DFT results

According to ωB97M-V/SMD//B3LYP-D4, the second transition state in the aqueous oxidation of the Si-Si bond of SiH(OH)-Si on an edge of a ten-atom cage cut from silicon and capped with H, as on a (100) face (a cluster model of silicon) by H2O2 with NH3 (3 further explicit waters, etchant at 1 mol/L, its parts already together, multistep oxidation; at this point: Si-O forms, Si-Si breaks, O-O breaks and H transfer) has a Wiberg bond order (WBO) of the silicon–silicon bond to the leaving group of 0.67, a charge of the central Si in Knizia's intrinsic atomic orbital scheme of 0.92 e and an IAO-derived partial atomic charge on the Si being displaced of -0.05 e. At the ωB97M-V/SMD//B3LYP-D4 level, the first transition state in the aqueous oxidation of the Si-Si bond of Si(OH)3-SiH2SiH3 (a cluster model of silicon) by H2O2 (3 further explicit waters, etchant at 1 mol/L, multistep oxidation; at this point: Si-O forms and H transfer) shows a Wiberg bond order (WBO) of the silicon–silicon bond to the leaving group of 0.85, a charge of the central Si in Knizia's intrinsic atomic orbital scheme of 1.53 e, an IAO-derived partial atomic charge on the Si being displaced of 0.09 e and a Wiberg bond index (WBI) for the incipient Si–O bond of 0.36. At the ωB97M-V/SMD//B3LYP-D4 level, the third transition state in the aqueous cleavage of the Si-Si bond of SiF3-SiH3 (a cluster model of silicon) by HF2⁻ with NH4⁺ (3 further explicit waters, etchant at 1 mol/L, its parts already together, associative path; at this point: Si-Si breaks and H transfer) shows a Wiberg bond order (WBO) of the silicon–silicon bond to the leaving group of 0.20, a charge of the central Si in Knizia's intrinsic atomic orbital scheme of 2.01 e and an IAO-derived partial atomic charge on the Si being displaced of -0.19 e. At the ωB97M-V/SMD//B3LYP-D4 level, the third saddle point in the aqueous-phase reaction of NH2O⁻ with the Si-Si bond of SiH2F-SiH3 (Si cluster model) (3 further explicit waters, etchant at 1 mol/L, associative path; at this point: Si-Si breaks) shows a Wiberg bond order (WBO) of the silicon–silicon bond to the leaving group of 0.37, a charge of the central Si in Knizia's intrinsic atomic orbital scheme of 1.28 e and an IAO-derived partial atomic charge on the Si being displaced of -0.17 e. According to ωB97M-V/SMD//B3LYP-D4, the third transition state in the aqueous cleavage of the Si-Si bond of SiH2(NH2)-SiH3 (a cluster model of silicon-rich nitride) by F⁻ (3 further explicit waters, etchant at 1 mol/L, associative path; at this point: Si-O forms) has a Wiberg bond order (WBO) of the silicon–silicon bond to the leaving group of 0.91, a charge of the central Si in Knizia's intrinsic atomic orbital scheme of 0.92 e, an IAO-derived partial atomic charge on the Si being displaced of 0.30 e and a Wiberg bond index (WBI) for the incipient Si–O bond of 0.15. According to ωB97M-V/SMD//B3LYP-D4, the second transition state in the aqueous cleavage of the Si-Si bond of SiH(NH2)2-SiH3 (a cluster model of silicon-rich nitride) by water (3 further explicit waters, in pure water, associative path; at this point: H transfer) has a Wiberg bond order (WBO) of the silicon–silicon bond to the leaving group of 0.91, a charge of the central Si in Knizia's intrinsic atomic orbital scheme of 1.14 e and an IAO-derived partial atomic charge on the Si being displaced of 0.29 e. At the ωB97M-V/SMD//B3LYP-D4 level, the first intermediate in the aqueous cleavage of the Si-Si bond of SiF2-Si on an edge of a ten-atom cage cut from silicon and capped with H, as on a (100) face (a cluster model of silicon) by HF2⁻ with NH4⁺ (3 further explicit waters, etchant at 1 mol/L, its parts already together, associative path; at this point: adduct) shows a Wiberg bond order (WBO) of the silicon–silicon bond to the leaving group of 0.91, a charge of the central Si in Knizia's intrinsic atomic orbital scheme of 1.24 e and an IAO-derived partial atomic charge on the Si being displaced of -0.01 e. At the ωB97M-V/SMD//B3LYP-D4 level, INT2 for cleavage of the Si-Si bond of the silicon model cluster SiH2(SiH3)-SiH3 by OH⁻ in aqueous solution (2 further explicit waters, etchant at 1 mol/L, associative path; at this point: with the bond broken and a new group on the center) shows a Wiberg bond order (WBO) of the silicon–silicon bond to the leaving group of 0.03, a charge of the central Si in Knizia's intrinsic atomic orbital scheme of 0.84 e, an IAO-derived partial atomic charge on the Si being displaced of -0.25 e and a Wiberg index of the Si–O bond just formed of 0.75.